According to r²SCAN, Sn in C2/m has a formation energy of 0.07 eV/atom. In experiments on Sn (grey, Fd-3m), the formation enthalpy is -2.19 kJ/mol (298 K).

At the r2SCAN+rVV10 level, FeNaS2 in R-3m, No. 166 shows a formation energy of -0.84 eV/atom.

At the r2SCAN+rVV10 level, InBiSe3 in Cmc21, No. 36 shows a formation energy of -0.54 eV/atom.

At the r²SCAN level, In2RhMg in Cmcm, No. 63 shows a formation energy of -0.40 eV/atom.

At the r²SCAN level, Ag4Yb3 in R-3, No. 148 shows a formation energy of -0.30 eV/atom.

According to r2SCAN+U, KMnO4 in Pnma has a formation energy of -1.36 eV/atom. Experimentally, KMnO4 (Pnma) has a formation enthalpy of -813.4 kJ/mol (298 K).

At the r2SCAN+U level, MgCoTe2O6 in Pmc21, No. 26 shows a formation energy of -1.59 eV/atom.

At the r2SCAN+rVV10 level, HgTlLiSe2 in I-4m2, No. 119 shows a formation energy of -0.64 eV/atom.

According to r2SCAN+rVV10, Th4FeI4 in C2/m, No. 12 has a formation energy of -0.65 eV/atom.

At the r²SCAN level, FeAl6 in Cmcm shows a formation energy of -0.13 eV/atom.

According to r2SCAN+rVV10, MnBr2 in R-3m has a formation energy of -1.22 eV/atom. In the lab, MnBr2 (P-3m1) shows a formation enthalpy of -92 kcal/mol, or -1.33 eV/atom (298 K, from Mn(s) and liquid Br2, evaluated from literature data).

According to BEEF-vdW, SrNi2As2 in I4/mmm has a formation energy of -0.63 eV/atom.

At the r2SCAN+rVV10 level, HgPtC2N2 in Fddd, No. 70 shows a formation energy of 0.56 eV/atom.

According to r2SCAN+rVV10, Y2TlCsSe4 in P2/m, No. 10 has a formation energy of -1.81 eV/atom.

At the r2SCAN+rVV10 level, Ag2B4O7 in C2, No. 5 shows a formation energy of -2.01 eV/atom.

At the r2SCAN+rVV10 level, SrCuO2 in Cmcm shows a formation energy of -1.99 eV/atom.

At the r²SCAN level, ThSc2SrO6 in P4/nbm, No. 125 shows a formation energy of -3.73 eV/atom.

At the PBE+U level, MnV5O6 in C2/m shows a formation energy of -2.05 eV/atom.

According to r²SCAN, AlPdMnTi in F-43m, No. 216 has a formation energy of -0.46 eV/atom.

According to PBEsol, Li2GeVO5 in P4/nmm has a formation energy of -2.14 eV/atom.

At the vdW-DF3-opt2 level, Ga2CaS4 in I-4, No. 82 shows a formation energy of -1.14 eV/atom.

At the HSE06+D3 level, AuKSe in Cmcm, No. 63 shows a formation energy of -0.77 eV/atom.

At the r²SCAN level, Ni5Cu4O9 in C2/m, No. 12 shows a formation energy of -0.97 eV/atom.

At the PBEsol level, RuBaKH7 in P-421m, No. 113 shows a formation energy of -0.41 eV/atom.